Computed values

- Gd4C2Br3 [Pnma]: r²SCAN electronic density of states at the Fermi level N(E_F) 0.19 per eV per atom